Calculated properties

Formula  Space group  Method  Result
Fe₃Sr₂O₄Cl₂  I4/mmm  r2SCAN meta-GGA  ΔHf -1.96 eV atom⁻¹
OsMn₂RaO₆  P1  r2SCAN meta-GGA  density ρ 6.77 g/cc; cohesive energy per atom 5.23 eV atom⁻¹